Calculated properties

r²SCAN gives an AlMnB(170) slab [Cmcm] a surface energy of 1.51 J/m².
r²SCAN predicts that wurtzite gallium arsenide [P6_3mc] has an energy to give off solid As of 0.89 eV per As atom and a mass that the first step gives off as As of 51.8 %.